Computed values

- Mo3Ti2 (R-3m, No. 166), (11-20) face, 8.8-Å-thick slab: DFT-LDA (remark: doubtful: it includes the strain energy of another functional's geometry) γ_surf 2.77 J/m²